Simulation summary

Q: What does r2SCAN give for Au2SnBi (Pm)?
A: The interband ε2 (0.5 eV) is 80, the interband ε2 (0.75 eV) is 79, the interband ε2 (1 eV) is 54, the interband ε2 (1.25 eV) is 39, the interband ε2 (1.5 eV) is 30 and the interband ε2 (2 eV) is 18.

Task: estimate the r2SCAN result for BaNi5Ga3 (Cmcm, #63).
Answer: interband ε2 (3 eV) 9.1 and interband ε2 (5 eV) 5.6

Q: What does r2SCAN give for Pt7Ge (Fm-3m, #225)?
A: The interband ε2 (0.5 eV) is 139, the interband ε2 (0.75 eV) is 111, the interband ε2 (1 eV) is 90, the interband ε2 (1.25 eV) is 48, the interband ε2 (1.5 eV) is 28 and the interband ε2 (2 eV) is 24.

Q: What does r2SCAN give for CaIr3Ge2 (P6/mmm, #191)?
A: The states at the Fermi level per eV per atom of its element (Ca 3d) is 0.14, the states at the Fermi level per eV per atom of its element (Ir 5d) is 0.48, the states at the Fermi level per eV per atom of its element (Ge 4s) is 0.045 and the states at the Fermi level per eV per atom of its element (Ge 4p) is 0.25.

Q: What does r2SCAN shifted to the HSE06 gap give for lammerite (copper(II) orthoarsenate)?
A: The onset of direct absorption at 1 per μm is 3.90 eV, the computed onset above band gap is 0.03 eV, the onset of direct absorption at 10 per μm is 4.01 eV, the direct absorption at 589 nm is 0.00 per μm and the efficiency of an ideal solar cell 0.5 μm thick by direct absorption is 0.1 %.

Q: What does r2SCAN+U give for Rb2NaCrO4 (P21, #4)?
A: The site moments (Cr) is 0.77 μB.

Task: estimate the r2SCAN+rVV10 result for Rb2CdCl3F (Immm, #71).
Answer: electron density of states mass 0.48 m_e, effective density of conduction states at 300 K 8.3e+18 per cm³, distance to the next conduction band 2.11 eV, hole mass 1.7 m_e, hole density of states mass 4.2 m_e and effective density of valence states at 300 K 2.1e+20 per cm³

Task: estimate the HSE06 result for BaGa2ZrCl8 (P2/m, #10).
Answer: computed least direct gap 3.00 eV and computed band gap with spin-orbit coupling 2.90 eV

Q: What does r2SCAN give for Sc4Co2IrCu (R-3m, #166)?
A: The states at the Fermi level per eV per atom of its element (Sc 3d) is 0.56, the states at the Fermi level per eV per atom of its element (Co 3d) is 0.35, the states at the Fermi level per eV per atom of its element (Ir 5d) is 0.14 and the states at the Fermi level per eV per atom of its element (Cu 3d) is 0.21.

Q: What does HSE06 give for La2Te (Cmcm, #63)?
A: The computed band gap is 0.0 eV.

Task: estimate the r2SCAN result for RbLiZnSe2 (I-4m2, #119).
Answer: distance to the next valence band 0.00 eV

Q: What does r2SCAN give for YAuIn2 (Cmcm, #63)?
A: The volume is 23 Å³/atom.

Task: estimate the r2SCAN result for LaGaOS2 (Pbcm, #57).
Answer: gap slope with pressure -4.3 meV/GPa, computed gap slope with log volume 0.36 eV, computed least direct gap slope with log volume 0.47 eV and hydrostatic bulk modulus 84.5 GPa

Q: What does r2SCAN shifted to the HSE06 gap give for KTlGeF6 (P312, #149)?
A: The refractive index at long wavelengths is 1.49, the electronic permittivity is 2.21, the refractive index at 589 nm is 1.50, the birefringence at long wavelengths is 0.008, the birefringence at 589 nm is 0.008 and the Abbe number is 48.

Task: estimate the r2SCAN result for La2Rh3As (R-3m, #166).
Answer: bulk modulus 132 GPa

Task: estimate the r2SCAN result for CaCu2ZnSi (Imm2).
Answer: resistivity times mean free path along worst axis 16.8 ×10⁻¹⁶ Ω m²

Task: estimate the r2SCAN result for Mg2Rh5PdB2 (P4/mbm, #127).
Answer: interband ε2 (0.5 eV) 46, interband ε2 (0.75 eV) 38, interband ε2 (1 eV) 35, interband ε2 (1.25 eV) 35, interband ε2 (1.5 eV) 30 and interband ε2 (2 eV) 23

Task: estimate the r2SCAN result for La3Ni (Pnma, #62).
Answer: states at the Fermi level per eV per atom of its element (La 5d) 0.83, states at the Fermi level per eV per atom of its element (La 4f) 0.090 and states at the Fermi level per eV per atom of its element (Ni 3d) 0.30

Task: estimate the r2SCAN result for tricopper silicide (Cu3Si) (Pmm2, #25).
Answer: mean Bader basin volume (Cu) 11.2 Å³ and mean Bader basin volume (Si) 13.1 Å³

Q: What does r2SCAN give for LaNiPdGa2 (P4/nmm, #129)?
A: The mean Bader basin volume (La) is 21.6 Å³, the mean Bader basin volume (Ni) is 15.9 Å³, the mean Bader basin volume (Pd) is 22.4 Å³ and the mean Bader basin volume (Ga) is 16.4 Å³.

Q: What does r2SCAN+rVV10 give for Ca2Pt2Bi3 (C2/m, #12)?
A: The nearest neighbours (Pt–Bi) is 2.83 Å and the nearest neighbours (Ca–Pt) is 3.06 Å.

Task: estimate the r2SCAN+U result for Cs8Fe2O7 (P21/c).
Answer: mean Bader charge (Cs) 0.78 e, mean Bader charge (Fe) 1.68 e and mean Bader charge (O) -1.38 e

Task: estimate the r2SCAN+rVV10 result for La2Os2Cl (P63/mmc, #194).
Answer: computed band gap with spin-orbit coupling 0.00 eV

Task: estimate the r2SCAN result for Y2NiCuC (P4/mmm, #123).
Answer: reflectance (450 nm) 49 %, reflectance (550 nm) 46 %, reflectance (633 nm) 46 % and reflectance (650 nm) 47 %

Q: What does r2SCAN give for NiPt2Cu2 (C2/m, #12)?
A: The formation energy is -0.1 eV/atom.

Task: estimate the r2SCAN result for Pd3AuBi2Sb6 (R-3, #148).
Answer: bulk modulus 88 GPa

Q: What does r2SCAN give for Yb5Rh4Ge10 (P4/mbm, #127)?
A: The mean Bader charge (Yb) is 1.47 e, the mean Bader charge (Rh) is -0.95 e and the mean Bader charge (Ge) is -0.35 e.

Q: What does r2SCAN give for Ac2Ag2In (Cmmm)?
A: The colour CIELAB (L*) is 79, the colour CIELAB (a*) is -1, the colour CIELAB (b*) is -1 and the colour CIELAB (C*) is 1.

Q: What does r2SCAN+rVV10 give for Ca2HfSe4 (Pbam)?
A: The hole mass (along b) is 0.58 m_e, the hole mass (along c) is 0.69 m_e and the hole mass (along a) is 1.4 m_e.

Task: estimate the r2SCAN result for Sc3Pd4Ga2 (C2/m, #12).
Answer: computed band gap 0.0 eV

Task: estimate the r2SCAN result for Np2AmO6 (P-3m1, #164).
Answer: sizes of spin moments (with spin-orbit coupling, Np) 2.33 μB, sizes of spin moments (with spin-orbit coupling, Am) 4.95 μB and net spin moment (with spin-orbit coupling) 10.59 μB per formula unit

Task: estimate the r2SCAN result for Cu3VTe3Se (R3m).
Answer: electron effective mass 2.20 m_e